{"formula": "AlGaO3", "sg": "R-3, #148", "xc": "DFT-PBEsol", "ΔEf [eV/atom]": -2.51}